| formula | symmetry | system | functional | result |
|---|---|---|---|---|
| PbBrI(010) surface | Pnma | 11.2 Å film | DFT-HSE06 | VBM depth below vacuum 7.1 eV |
| Ge2O3 | - | Se substituting for O in a sheet, 1 in 18 | SevenNet-0 (machine-learned potential) | ΔE_sub 3.1 eV |